First-principles data

Q: What does r²SCAN+U give for Li2Ni3F8 in C2/m, #12?
A: The electron mass (along b) is 4.5 m_e, the electron mass (at 6° from c) is 15 m_e and the electron mass (at 6° from the normal to the bc plane) is 38 m_e.